RbKLiAlF6 (space group No. 62); DFT-r2SCAN; magnetization M 0.00 μB per atom
tetragonal NbO(PO4); DFT-r2SCAN; shear modulus 59 GPa; Young's modulus E 134 GPa